First-principles data

Compound; Symmetry; Functional; V/N [Å^3/atom]
monoclinic AlHfF7; #14; r²SCAN; 11